Computed values

## hydroxylated (-111) surface of monoclinic HfO$_{2}$ with 2.3 terminal and 2.3 bridging OH groups per nm², surface O atom (bonded to H and 2 Hf; 0.3 Å below the adsorbate-free surface's top heavy atom) beside intact adsorbed CO, adsorbed at an areal density of 0.76/nm²
PBEsol ΔSCF on r2SCAN+rVV10 geometries results
remark: its lab check passed, but had no case like this
oxygen 1s ionisation energy referred to the adsorbate-free surface's vacuum level after calibration against a single measured line: 536.38 eV
XPS chemical shift of O 1s from the substrate component: 1.03 eV

## Ru(0001), with a quarter layer of O in hcp hollows (2×2), F atom (bonded to 2 Ru of the surface) of reacted CF2 (split into CF (on Ru) and F (on Ru)), coverage 0.99 per nm²
PBEsol ΔSCF on r2SCAN+rVV10 geometries results
remark: not checked against measurements; other products may be lower
F 1s core-level shift (CLS) from F bound to C in gas-phase CF$_{2}$ after conversion to the vacuum scale by adding the adsorbate-free surface's work function: -7.25 eV

## 5-atom Cu cluster on bare bixbyite In2O3(111), not reacted with the substrate
r2SCAN+rVV10 results
remark: this method missed its lab check
energy of the heaped or upright form less the flat-lying form: 0.06 eV

## amorphous Si3N4, one Kr atom, at one cell's bottleneck, in a ring of 5 Si and 5 N atoms, centred 1.04 Å from the nearest atom of the undisturbed glass, closest contact Kr to Si 2.20 Å
r2SCAN+rVV10 results
remark: a learned potential made the glass; bonds of the glass change
diffusion jump length λ: 6.2 Å
maximum net displacement of a glass atom in the jump over the barrier: 0.4 Å
single-hop migration barrier from the shallower site (coarser settings): 4.00 eV
single-hop migration barrier from the deeper site (coarser settings): 4.42 eV

## Ga-Zn-O in the amorphous phase (Ga:Zn at. ratio 5:1), Ga atom (bonded to 4 O; 3.26 Å from the defect) at interstitial H (charge -1; as a hydroxyl; nearest metals Ga at 2.6 Å, Zn at 2.7 Å, Ga at 3.1 Å, Ga at 3.2 Å and Ga at 3.3 Å)
LAK on r2SCAN geometries results
remark: such values missed their lab check; a learned potential made the glass; metals trap two of the electrons, and in HSE06 such forms are almost never as stable as charge +1; includes a lasting rearrangement of the glass
⁷¹Ga NMR quadrupolar coupling parameter C_Q: 14.5 MHz

## Ge-doped wurtzite AlN with Ge on 12.5% of cation sites and charge-compensating vacancies on 4.17% of cation sites, zero external stress, random alloy modelled by one Al$_{40}$Ge$_{6}$N$_{48}$ SQS, no domain walls
GGA-PBEsol results
remark: not checked against measurements
e$_{33}$: 1.54 C/m²
e$_{31}$: -0.58 C/m²
e$_{15}$: -0.35 C/m²
piezoelectric stress constant e$_{31}$,f of a clamped thin film: -1.04 C/m²

## tetragonal rutile SnO$_{2}$, Ni substituting for Sn (NiSn)
HSE results
remark: less sure for a partly filled d or f shell; the host's gap may be too narrow; this method missed its lab check
(0/-1) level relative to the valence band maximum: 1.26 eV
(0/-1) level's depth below the conduction band minimum: 1.60 eV
(-1/-2) level relative to the valence band maximum: 2.00 eV
(-1/-2) level's depth below the conduction band minimum: 0.86 eV

## gaseous Ir(hfac)⁻, doublet, anion of: (hexafluoroacetylacetonato)iridium
PBE0-D3(BJ)//ωB97X-D3(BJ) results
electronic energy difference E(quartet) − E(doublet): 0.50 eV